Computed values

GGA-PBEsol run on Al₂Ta₃Ti₃C₄ [P3m1], neutral vacant carbon site (site 2 of 4), periodic cell with 48 atoms finished: density of states N(E) averaged over approximately E_F ± 0.4 eV = 0.403 states/eV per atom
GGA-PBE run on wolframite-type InVO4 [P2/c], (010) surface, 17.2 Å film finished: ionization potential (IP) = 6.83 eV